Simulation summary

PBEsol+DMFT run on AuCoP [F-43m, no. 216] finished: largest lasting moment of a d shell in the paramagnet = 0.852 μB, largest instantaneous moment of a d shell = 1.577 μB, mass enhancement of the quasiparticles = 2.496